Simulation summary

We ran SevenNet-l3i5 (machine-learned potential) on Ba3Sr2CdO6 (Pmmm, no. 47) and found that its maximum zone-centre phonon frequency ω_max of the modelled cell is 413.1 cm⁻¹.

We ran PBE on a sheet of Zr3Cl2F4 and found that its maximum zone-centre phonon frequency ω_max of the modelled cell is 449.8 cm⁻¹.

When InSbGaAl2As5 (Cm, no. 8) is calculated with PET-MAD-S 1.6 (machine-learned potential), the maximum zone-centre phonon frequency ω_max of the modelled cell is 375.5 cm⁻¹.

We ran EAM (force field) on PdPb4 (Ccce, no. 68) and found that its maximum zone-centre phonon frequency ω_max of the modelled cell is 118.8 cm⁻¹.